## a-In-Ga-O (cation ratio In:Ga = 1:5), O atom (bonded to 1 In and 2 Ga; 3.12 Å from the defect) at an O vacancy with one H 4.1 Å away (charge +1; as H on metal; the missing O was bonded to 3 Ga; the metals nearest to the vacant site are Ga at 2.2 Å, Ga at 2.6 Å, Ga at 2.9 Å, Ga at 3.1 Å and Ga at 3.1 Å)
HSE06 on r2SCAN geometries results
remark: such values missed their lab check; a learned potential made the glass
¹⁷O QCC (C_Q): 6.19 MHz

## amorphous Ga-Zn oxide (Ga:Zn = 5:1), O atom (bonded to 2 Ga and 1 Zn; 3.16 Å from the defect) at an O vacancy with one H 2.8 Å away (charge -1; as H on metal; the missing O was bonded to 3 Ga; the metals nearest to the vacant site are Ga at 1.5 Å, Ga at 1.6 Å, Ga at 2.3 Å, Ga at 2.9 Å and Ga at 3.1 Å)
HSE06 on r2SCAN geometries results
remark: such values missed their lab check; a learned potential made the glass; metals trap two of the electrons
¹⁷O QCC (C_Q): 5.32 MHz

## amorphous Ga-Zn oxide (Ga:Zn = 2:1), O atom (bonded to 3 Ga; 3.43 Å from the defect) at an O vacancy holding one H (charge +1; as H on metal; the missing O was bonded to 2 Ga and 2 Zn; nearest metals Zn at 1.9 Å, Ga at 1.9 Å, Zn at 2.4 Å, Ga at 2.4 Å and Zn at 3.4 Å)
LAK on r2SCAN geometries results
remark: such values missed their lab check; a learned potential made the glass
¹⁷O QCC (C_Q): 3.97 MHz

## a-In–Ga–Zn–O with cation ratio In:Ga:Zn = 1:4:1, O atom (bonded to 3 Ga; 3.58 Å from the defect) at interstitial H (charge -1; as a hydroxyl; nearest metals Ga at 2.5 Å, Zn at 2.7 Å, In at 2.7 Å, Ga at 3.0 Å and In at 3.0 Å)
LAK on r2SCAN geometries results
remark: such values missed their lab check; a learned potential made the glass; it may ionize in a larger cell; metals trap two of the electrons, and in HSE06 such forms are almost never as stable as charge +1; includes a lasting rearrangement of the glass
¹⁷O QCC (C_Q): 5.41 MHz